Calculated properties

Q: What does r²SCAN+rVV10 give for the reaction Ga-O-H* + SiH3(NiPr2) → Ga-O-SiH3* + HNiPr2 (next cycle's ligand exchange; following O-H* + GaMe3 → O-GaMe2* + CH4 and then O-GaMe2* + H2O → O-GaMe(OH)* + CH4 and then O-GaMe(OH)* + H2O → O-Ga(OH)2* + CH4; the grafted Ga is bonded to one O and one OH of the surface) on (101) surface of α-cristobalite SiO₂ with 4.9 Q³ silanols per nm² (1.63 nm² supercell) (remark: the reference surface relaxed to a lower form; the starting fragment isn't quite the equation's)?
A: The length of the new Si-O bond in the product is 1.63 Å and the length of the new H-O bond in the product is 0.96 Å.

Task: estimate the r2SCAN result for an O atom (bonded to 3 In; 2.61 Å from the defect) at an O vacancy with one H 2.5 Å away (charge -1; as H on metal; the missing O was bonded to 4 In; the metals nearest to the vacant site are In at 1.9 Å, In at 2.0 Å, In at 2.0 Å, In at 2.4 Å and In at 3.7 Å) in In-Ga-Zn oxide (amorphous, 4:1:1 metal atomic ratio) (remark: such values missed their lab check; a learned potential made the glass; the structure isn't a minimum in HSE06; it may ionize in a larger cell; metals trap two of the electrons, and in HSE06 such forms are almost never as stable as charge +1; includes a lasting rearrangement of the glass; the sign means little, as η is near 1).
Answer: quadrupole coupling C_Q of ¹⁷O 4.44 MHz and field-gradient asymmetry η 0.93

Task: estimate the rev-vdW-DF2 result for the reaction 1/2 [Cu(iPr-amd)]2(g) + 1/2 N2O(g) → Cu(s) + CH3CH(CH3)NC(CH3)NC(CH3)CH3(g) + 1/2 N2(g) + 1/2 H2O(g) (iPr-amd: N,N'-diisopropylacetamidinate) (remark: this method missed its lab check, putting depositions too far uphill).
Answer: electronic reaction energy -0.84 eV, reaction free energy with each gas at 1 bar (200 °C) -1.87 eV, reaction free energy with each gas at 1 bar (300 °C) -2.07 eV and reaction free energy with each gas at 1 bar (400 °C) -2.26 eV

Task: estimate the r²SCAN+rVV10 result for a surface Zr atom (bonded to 8 O; 1.9 Å below the adsorbate-free surface's top heavy atom) beside intact adsorbed Si(nPr)(OMe)3 on hydroxylated m-ZrO₂(1̄11) slab with 4.5 bridge-bonded OH per nm² of surface (adsorbed at a surface density of 0.75 × 10¹⁴ per cm²) (remark: a bond of the surface opens).
Answer: shortest bond length Zr-O 2.08 Å and longest bond length Zr-O 2.31 Å

Task: estimate the r²SCAN molecular dynamics result for one impact of a neutral 25 eV H atom on monolayer WSe₂ (normal incidence, impact line 0.51 Å from a top Se atom and 1.48 Å from a W atom 1.7 Å below the top, slab at 0 K, at peak force on the projectile) (remark: the pseudopotentials make the closest collision's repulsion too low; one trajectory, not a mean).
Answer: force on the projectile 110.8 eV/Å, distance from the projectile to the nearest Se atom 0.74 Å, depth of the projectile (below the host's highest atom, negative above it) -0.24 Å and kinetic energy of the projectile 0.91 eV

Q: What does r²SCAN with HSE06 band edges give for ruthenium incorporated on the aluminum sublattice (RuAl) in cubic Al₃InAs₄ (#215) (alloy with ordered site occupancies, growth conditions best suited to forming the defect, μ_Ru − μ_Ru(elemental) = -0.6 eV, μ_Al − μ_Al(elemental) = -0.88 eV) (remark: not checked against measurements)?
A: The formation energy with Fermi level at valence band top (charge +3) is 2.46 eV, the formation energy with Fermi level at valence band top (charge +2) is 1.85 eV, the formation energy with Fermi level at valence band top (charge +1) is 1.75 eV, the formation energy with Fermi level at valence band top (charge 0) is 2.59 eV, the formation energy with Fermi level at valence band top (charge -1) is 4.10 eV and the formation energy with Fermi level at valence band top (charge -2) is 6.04 eV.

Task: estimate the PBEsol ΔSCF on r²SCAN+rVV10 geometries result for a C atom (bonded to O and Cr; one of 3 alike) of intact adsorbed Cr(CO)6 on clean Ru(0001) (adsorbed at a surface density of 0.99 × 10¹⁴ per cm²) (remark: its lab check passed, but had no case like this; at best metastable, as a reacted form is lower).
Answer: core-level C 1s binding energy (from the Fermi level, calibrated to one measured line) 286.13 eV

Q: What does r2SCAN give for the 19 O atoms (those within 4 Å of the defect) at an O vacancy with one H 3.5 Å away (charge -1; as H on metal; the missing O was bonded to 1 In and 2 Ga; the metals nearest to the vacant site are In at 1.5 Å, Ga at 1.7 Å, In at 2.6 Å, Ga at 2.9 Å and Ga at 3.2 Å) in In-Ga-Zn oxide (amorphous, 1:2:1 metal atomic ratio) (remark: not checked against measurements; a learned potential made the glass; metals trap two of the electrons, and in HSE06 such forms are almost never as stable as charge +1; without the cell's charged background, about 0.2 eV higher per unit of positive charge)?
A: The mean initial-state O 1s binding-energy shift (relative to the same atoms without the defect) is -0.27 eV.